crystal; symmetry; system; method; remark; result
diamond cubic elemental silicon; Fd-3m, cubic; Sn(Si)–V(Si) pair, total spin moment of 2 μB in the 0 charge state and 1 μB in the -1 charge state; HISS; "it has rearranged away from the named sites; the spin is unsure; such barriers missed their lab check, and real ones can be far lower"; "classical e⁻ capture barrier (CCD curve crossing, q_initial = 0) 0.41 eV; activation barrier for capture of an electron at charge 0, Marcus model 0.24 eV"
gaseous RuO2Br2; -; name: dibromodioxoruthenium; ωB97M-V//ωB97X-D3(BJ); not checked against measurements; "adiabatic ionisation energy 10.12 eV; adiabatic electron affinity (AEA) 3.60 eV"
alpha-aluminum(III) oxide; R-3c, rhombohedral; As(O) center, lowest-energy configuration for each charge state; HSE06; not checked against measurements; "charge-state transition level (+/0) referenced to the VBM 3.84 eV; pressure coefficient of the energy separation from the VBM up to the (+1/0) level 1 meV/GPa; pressure coefficient of the (+1/0) transition level relative to the conduction band, as depth below the CBM 50 meV/GPa"
Sc-doped zinc-blende AlN (20.8% of cations replaced); -; stress-free, Al38Sc10N48 SQS supercell, one configuration; r2SCAN; -; a-axis lattice constant 4.475 Å
gas-phase reaction BiMe2(NEt2) → BiMe2 + NEt2; -; -; PBE0-D3(BJ); not checked against measurements; "BDE_298 164.1 kJ/mol; entropy of reaction at 298 K and 1 bar 191 J/(mol K)"
bare Cu2O(111) surface; -; "surface Cu atom (bonded to O; 2.8 Å below the adsorbate-free surface's top heavy atom) beside the adsorbed product of the step HfCl4 → HfCl3* + Cl*, areal coverage of 0.81 per square nanometer"; HSE06 ΔSCF on r²SCAN+rVV10 geometries; "its lab check passed, but had no case like this; another termination may be more stable; the surface is metastable, as it has a lower form; its calibration, in a metal, may not carry over; the product may have lower forms; less sure, as electrons probably drifted into a level that the hole pulls down; less sure for a transition metal in a compound"; Cu 2p3/2 core ionization energy (relative to the vacuum level of the surface with no adsorbate, calibrated using one experimental peak) 937.71 eV
[La(C2H4O7P2)(H2O)5]⁻ dissolved in water; -; "distorted dodecahedral, singlet, ligand bound by 3 phosphoryl O, protonated at alcohol O; ligand, in any protonation state: 1-hydroxyethane-1,1-diphosphonate"; ωB97M-V/SMD//B3LYP-D4 with no outer waters; -; "E_HOMO -8.826 eV; energy of the lowest unoccupied molecular orbital (which may be diffuse) 0.427 eV; continuum solvation free energy ΔG_solv -710.8 kJ/mol; dipole moment in the center-of-mass frame 39.58 D"
amorphous indium gallium zinc oxide with an atomic ratio of In:Ga:Zn = 2:1:1; -; "metal with a share of the trapped electrons at an O vacancy holding one H (charge -1; with two electrons trapped on metals)"; HSE06 on r²SCAN geometries; "such values missed their lab check; a learned potential made the glass; some sites may ionize in a larger cell; some sites aren't minima in HSE06; some sites include a lasting rearrangement of the glass; most sites are probably less stable than at charge +1"; "⁷¹Ga nuclear quadrupole coupling constant C_Q (mean absolute value, 7 sites with Ga in that position) 23.1 MHz; absolute ⁷¹Ga C_Q (lowest of 7 sites where that metal is Ga) 8.8 MHz; ⁷¹Ga nuclear quadrupole coupling constant C_Q (largest absolute value, 7 sites with Ga in that position) 40.1 MHz; 1σ width of the distribution of ⁷¹Ga quadrupolar coupling magnitudes C_Q over 7 sites where that atom is gallium 9.7 MHz"